Computed values

The (111) facet of L12 Co3Ta in Pm-3m (6.2 Å film) was studied in LDA, where its calculated bandgap equals 0.0 eV.